Calculated properties

[ωB97M-V/SMD//B3LYP-D4] aqueous cleavage of the Si-O bond of Si(OH)2-O in the ring Si(OH)2O(SiH2O) (a cluster model of strained SiO2) by acid hydrolysis with H3O⁺, associative attack at 1 molar etchant, with 3 more water molecules included explicitly (remark: this method missed its lab check; probably too high, as the hydronium must stay beside the bond): Gibbs energy of the reactant complex relative to the separated reactants (25 °C) = 32.0 kJ/mol, Gibbs energy of the first transition state relative to the separated reactants (Si-O forms, 25 °C) = 47.9 kJ/mol, Gibbs energy of the first intermediate relative to the separated reactants (adduct, 25 °C) = 39.9 kJ/mol, Gibbs energy of the second transition state relative to the separated reactants (H transfer, 25 °C) = 41.7 kJ/mol, Gibbs energy of the second intermediate relative to the separated reactants (adduct, 25 °C) = 39.2 kJ/mol, Gibbs energy of the third transition state relative to the separated reactants (Si-O breaks and 3 H transfers, 25 °C) = 49.8 kJ/mol
[r2SCAN+rVV10//rev-vdW-DF2] Ni(CH3CH(CH3)NC(CH3)NC(CH3)CH3)(iPr-amd) adsorbed on Al/Ni-terminated NiAl(110), iPr-amd: N,N'-diisopropylacetamidinate (remark: the same calculation in rev-vdW-DF2 missed its lab check; some starts fell apart, so it may be short-lived): formation energy (against Ni(s), CH4(g), NH3(g) and H2(g)) = 14.37 eV
[RPBE//rev-vdW-DF2] splitting of chemisorbed AlHF2 into adsorbed AlF2 and a hydrogen adatom on Al-terminated Al3Ti(110) (remark: this method puts whole depositions too far uphill): reaction energy (each species adsorbed separately) = 0.07 eV
[r2SCAN+rVV10] (101)-oriented α-cristobalite SiO2 with 4.9 single surface silanol groups per square nanometer, etch step (*O)2ZrF2 + HCl(g) → (*O)ZrClF2···*OH (HCl adding across the Zr-O back bond; once the site has reacted with 1 HF; Zr in place of the reacting Si atom; the site also has a dative bond to *OH), A_cell = 1.63 nm²: zero-point correction to the activation barrier (from the adsorbed state) = -0.06 eV, zero-point correction to the transition-state energy (relative to the separated reactants) = 0.00 eV, zero-point correction to the adsorption energy before reaction = 0.06 eV, zero-point correction to the reaction energy (from the separated reactants to the product) = 0.13 eV
[r2SCAN+rVV10] Ru(0001) slab with an ordered (2×2) overlayer of O adatoms in threefold hcp positions (¼ monolayer), S atom (bonded to H and C, and to Ru of the surface; donating an H bond to O) of intact adsorbed EtSH, at a coverage of 0.99/nm²: bond length S-H = 1.35 Å, bond length S-C = 1.84 Å, bond length S-Ru (to the surface) = 2.39 Å, hydrogen-bond length from H to its acceptor (donated to O) = 2.20 Å, height above the adsorbate-free surface's top heavy atom = 1.2 Å
[DFT-r2SCAN] wurtzite ZnO in P63mc, interstitial P (remark: a lower state may be missing; the spin is unsure; the guest may have taken a host atom's site): unpaired electrons (charge +5) = 0.0, unpaired electrons (charge +4) = 1, local moment on the P atom (charge +4, in its PAW sphere) = 0.00 μB
[r2SCAN with HSE06 band edges] trigonal YOF, point defect C_O, chemical potentials referenced to the elemental phases (remark: not checked against measurements): formation energy with Fermi level in mid gap = 9.58 eV, most stable charge with Fermi level in mid gap = 1 e
[transition-state theory on optB88-vdW//r2SCAN+rVV10] OH-terminated amorphous Al2O3 (7.2 OH nm⁻²), reaction O-H* + MoO2Cl2 → O-MoO2Cl* + HCl at a full inhibitor layer of pyridine (bound by pyridine → pyridine*; 0.9 per nm²), 1.11 nm² supercell, gas pressure 10 Pa (remark: not checked against measurements; one patch of a glass that a learned potential made; the slab has a lower form; with estimated vibrations): Arrhenius activation energy of the reaction from the adsorbed state (400 °C) = 0.80 eV, log10 of the rate constant of the reaction from the adsorbed state in s⁻¹ (400 °C) = 7.2, log10 of the reaction probability per collision (400 °C) = 0.0